DFT results

- AgAuSn (space group No. 166): r2SCAN meta-GGA width of hyperbolic range 0.00 eV, mean interband ε2 from 800 to 2500 nm 39
- Ba2Au3GaGe4 (space group No. 115): r2SCAN meta-GGA resistivity times mean free path along worst axis 52.7 ×10⁻¹⁶ Ω m²
- Fr2TlF5 (space group No. 123): r2SCAN with spin–orbit coupling valence spin splitting 0.00 meV, valence spin splitting coefficient α 0.00 eV Å, conduction spin splitting 0.00 meV, conduction spin splitting coefficient α 0.00 eV Å
- ScAl2B28 (space group No. 1): r2SCAN meta-GGA shear modulus 198 GPa, Young's modulus 443 GPa, Poisson ratio 0.12, density 2.73 g/cm³, hydrostatic bulk modulus 193 GPa, universal anisotropy index 0.13
- Pd2AuZn (space group No. 225): r2SCAN meta-GGA interband ε2 (3 eV) 8.9, interband ε2 (5 eV) 5.7
- BiInSe3 (space group No. 160): r2SCAN+rVV10 bulk over shear modulus 2.34, longitudinal sound speed 2.82 km/s, transverse sound speed 1.47 km/s, mean sound speed 1.65 km/s, Debye temperature 163 K, minimum lattice thermal conductivity 0.35 W/(m K)
- β-RbSiH3: r2SCAN meta-GGA bulk modulus 12 GPa
- C12H14B2F8N2 (space group No. 14): r2SCAN+rVV10 quadrupole coupling size (N) 0.705 MHz, highest NQR line (N) 0.544 MHz
- LaCeCu2Ge2 (space group P-3m1): r2SCAN meta-GGA unscreened plasma energy of free electrons 1.63 eV, least unscreened plasma energy over polarisations 0.83 eV, lowest plasmon 13.75 eV, sunlight absorbed by an opaque piece 51 %, daylight through a 10 nm film 33 %, width of hyperbolic range 0.00 eV
- ScHfCoRu (space group F-43m): r2SCAN meta-GGA sizes of spin moments (with spin-orbit coupling, Co) 1.22 μB
- VRh2Pt (space group No. 123): r2SCAN meta-GGA energy of formation -0.5 eV per atom
- ordered Hf0.5Zr0.5S2 (space group No. 12): r2SCAN+rVV10 shifted to the HSE06 gap refractive index at long wavelengths 2.78, electronic permittivity 7.74, refractive index at 589 nm 3.20, birefringence at long wavelengths 0.417, birefringence at 589 nm 0.638, onset of direct absorption at 1 per μm 2.58 eV
- AgGa5Se8 (space group No. 5): r2SCAN meta-GGA volume 25 Å³ per atom
- Hf4GaC2Bi (space group No. 187): r2SCAN meta-GGA mean Bader charge (Hf) 1.65 e, mean Bader charge (Ga) -1.10 e, mean Bader charge (C) -2.29 e, mean Bader charge (Bi) -0.91 e
- La2TiAu3Al4 (space group No. 115): r2SCAN meta-GGA log moment slope with log volume 5.31, hydrostatic bulk modulus 94.1 GPa
- Sr3Al2Ge3 (space group Cmcm): r2SCAN meta-GGA bulk modulus 42 GPa
- RbCrP2O7 (space group No. 14): r2SCAN+U distance to the next valence band of its spin 0.00 eV
- Ba3Pd2Au4 (space group C2/m): r2SCAN meta-GGA computed band gap 0.0 eV
- Li2Sb4S7 (space group P-1): r2SCAN+rVV10 electrons per atom (filled shells, Sb 5s) 1.8, band centre from the valence band top (filled shells, Sb 5s) -8.38 eV, electrons per atom (filled shells, Sb 5p) 2.4, electrons per atom (filled shells, S 3p) 4.7, band centre from the valence band top (filled shells, S 3p) -2.76 eV
- Fe3Ni2 (space group No. 166): r2SCAN with spin–orbit coupling magnetic anisotropy constant -1.27 MJ/m³, magnetic anisotropy energy -0.090 meV per magnetic atom, spin magnetisation 2.01 T [expt.: Fe0.6Ni0.4 (alloy, L1_0, P4/mmm): saturation magnetisation 1.847 T (film, partially ordered, alternate monolayer deposition); Ni0.4Fe0.6 (alloy, Fm-3m): magnetic anisotropy constant 0.001 MJ/m³ (single crystal, 298 K, nominal composition)]
- La6AsTe5 (space group C2/m): r2SCAN+rVV10 mean Bader charge (La) 1.52 e, mean Bader charge (As) -1.92 e, mean Bader charge (Te) -1.44 e
- Cs3Li2PuBr8 (space group No. 164): r2SCAN+U mean Bader basin volume (Cs) 42.5 Å³, mean Bader basin volume (Li) 3.9 Å³, mean Bader basin volume (Pu) 21.0 Å³, mean Bader basin volume (Br) 46.7 Å³
- Sc4AlC2Bi (space group No. 187): r2SCAN meta-GGA colour CIELAB (L*) 75, colour CIELAB (a*) -2, colour CIELAB (b*) 8, colour CIELAB (C*) 9
- CsCoNpSe3 (space group No. 63): r2SCAN+rVV10 energy above hull 0.0 meV/atom, cohesive energy 4.46 eV/atom, density 6.34 g/cm³, formation energy with spin-orbit coupling -1.311 eV/atom